Calculated properties

A Ga atom (bonded to 5 O; 2.70 Å from the defect) at interstitial H (charge -1; as a hydroxyl; nearest metals Ga at 2.3 Å, Ga at 2.6 Å, Ga at 2.7 Å, In at 2.8 Å and Ga at 3.1 Å) in a-In-Ga-O (cation ratio In:Ga = 1:2) was studied in HSE06 on r²SCAN geometries (remark: such values missed their lab check; a learned potential made the glass; metals trap two of the electrons, and in HSE06 such forms are almost never as stable as charge +1; includes a lasting rearrangement of the glass), where its quadrupole coupling C_Q of ⁷¹Ga equals -16.9 MHz.

Within HSE06 (relaxed in HSE06), self-trapped holes (a peroxide at charge +2) in amorphous In-Ga-Zn oxide (In:Ga:Zn = 1:4:1) (on atoms within a few Å of an O site at the top of the valence band, originally bonded to Ga at 1.86 Å, Zn at 2.01 Å, Zn at 2.03 Å, Zn at 2.19 Å) (remark: a learned potential made the glass; not checked against measurements, and a related check on crystals missed; one site in one model) is found to have an effective correlation energy U of -1.04 eV.

the gas-phase reaction SbH2(OiPr) → SbH + iPrOH was studied in PBE0-D3(BJ) (remark: not checked against measurements), where its reaction enthalpy at 298 K equals 91.9 kJ/mol and its reaction entropy at 298 K and 1 bar equals 145 J/(mol K).

Within one-shot HSE06 on r²SCAN+rVV10 orbitals and geometries, an isolated slab with 5 metal-atom layers built from bulk P21/c ZrO2 in the (111) orientation (1 HF adsorbed on each surface per 49 Å² cell) (remark: not checked against measurements; sensitive to the arrangement of H) is found to have a change in ionisation energy from the bare film (from the bulk band edge, mean of both faces) of 0.45 eV.

the reaction cyclo[C(C(C)(CH))CHCHC(CH2)CHCH]* → cyclo[C(CC)CHCHC(CH2)CHCH]* + CH* on Ru(0001) was studied in rev-vdW-DF2 (remark: this method missed its lab check), where its activation barrier from the adsorbed reactant equals 0.91 eV.

The phosphorus-oxygen pair (P_Si–O_N) in β-trisilicon tetranitride (No. 176) (charge -2, on the N site with 3 Si at 1.73 Å, atom: O with 2 Si at 1.63 Å, part of the defect) was studied in PBEsol ΔSCF on r²SCAN geometries (remark: such values missed their lab check), where its core-level O 1s binding-energy shift (relative to O on N's site at charge +1) equals -3.25 eV.

The reaction Hf-O + H2O → Hf-OH + H-O of one molecule with one Hf-O bond in a-Hf2Si2O5N2 (one bond selected for low E_product, r = 1.96 Å, θ(Hf–O–Hf) = 147°, nearest neighbors of attacked Hf: 6 O, of leaving O: 2 Hf) was studied in r²SCAN+rVV10 (remark: a learned potential made the glass; the attacked bond doesn't fully break), where its computed gap of the cell at Γ (at the transition state) equals 3.26 eV and its computed gap of the cell at Γ (in the product) equals 3.31 eV.

Within r²SCAN+rVV10, the etch step *Ga + *OH + HF(g) → *Ga-F + H2O(g) (HF turning OH into H2O, with its F going to Ga) on amorphous InGaZnO4 with 6.9 OH per nm² (1.16 nm² cell) (remark: not checked against measurements; one patch of a glass that a learned potential made; the barrier may be largely the molecule's release from another site; the surface is metastable, as it has a lower form) is found to have an activation barrier (from the adsorbed state) of 0.16 eV, a transition-state energy (relative to the separated reactants) of -0.75 eV, a reverse barrier (from the adsorbed products) of 0.39 eV and an overall barrier (largest rise from any state to a later one, desorption included) of 0.80 eV.

Within transition-state theory on PBE0-D3(BJ), the gas-phase reaction Sn(NEtMe)2 → SnH(NEtMe) + MeN=CHMe (remark: not checked against measurements) is found to have a log10 of the high-pressure rate constant in s⁻¹ (200 °C) of -0.9, a log10 of the high-pressure rate constant in s⁻¹ (300 °C) of 1.7 and a log10 of the high-pressure rate constant in s⁻¹ (400 °C) of 3.5.

RuO4 adsorbed on a full inhibitor layer of butyl(dimethylamino)dimethylsilane (bound by SiMe2(nBu)(NMe2) + H* → SiC6H15* + C2H7N; 0.7 per nm²) on SiOCH model surface of methylated a-SiO2 (2.8 Si-CH3/nm², 1.4 OH/nm²) (1.45 nm² supercell) was studied in optB88-vdW//r²SCAN+rVV10 (remark: not checked against measurements; one patch of a glass that a learned potential made; the slab may have a lower form), where its molecular adsorption energy (negative if bound) equals -0.55 eV.

An In atom (bonded to 6 O; 3.85 Å from the defect) at an O vacancy holding two H (charge 0; as two H on metals; the missing O was bonded to 1 Ga and 3 Zn; nearest metals Ga at 1.8 Å, Zn at 2.0 Å, Zn at 2.2 Å, Zn at 2.2 Å and Ga at 3.0 Å) in amorphous In-Ga-Zn oxide (In:Ga:Zn = 1:3:2) was studied in r²SCAN (remark: not checked against measurements; a learned potential made the glass; with the core hole its sign may differ), where its initial-state In 1s binding-energy shift (relative to its element's mean in the defect-free film) equals -0.09 eV and its initial-state In 1s binding-energy shift (relative to the same atom without the defect) equals 0.21 eV.

CH3N(C)CHC* dissociation into CH3NC* and CHC* on Co(0001) was studied in optB88-vdW//rev-vdW-DF2 (remark: not checked against measurements), where its reaction energy (each species adsorbed separately) equals 0.04 eV.

Within rev-vdW-DF2, the band of the Ge-Si stretch of SiH2 bonded to Cl and Ge (mixed with the motion of the slab's own bonds; one mode per cell) at the reacting site before the step SiH2Cl* → SiH* + HCl(g) (at two bonded surface atoms (Ge-SiH2Cl and Ge-H)) on Si(110) with adsorbed H covering the rest of the surface (cell area 1.3 nm²) (remark: less sure, as it couples to atoms that were held) is found to have a harmonic wavenumber of 324 cm-1.

gaseous SbCl3(OH2)⁺ (doublet, cation of: aquatrichloroantimony) was studied in ωB97X-D3(BJ), where its highest Hirshfeld spin population on one Cl atom equals 0.25 and its Hirshfeld spin population on the aqua ligand equals 0.09.

tetragonal (P42/nmc) Hf0.5Zr0.5O2 with Y on 12.5% of the cation sites, Ti on 6.25% of the cation sites and compensating vacancies on 3.12% of the O sites (stress-free, one quasi-random Hf13Zr13Y4Ti2O62 cell) was studied in r²SCAN (remark: the same calculation in r2SCAN+rVV10 missed its lab check; the tetragonal cell is distorted, and is tetragonal only on average), where its energy relative to the polar Pca21 phase equals -20.0 meV per formula unit.

adsorbed Mo cluster of size n = 5 on Rh(111) (unreacted with the surface) was studied in r²SCAN+rVV10 (remark: this method missed its lab check; the program warned about an electronic state; the slab's magnetism may be an artefact), where its energy of the heaped or upright form less the flat-lying form equals 1.11 eV.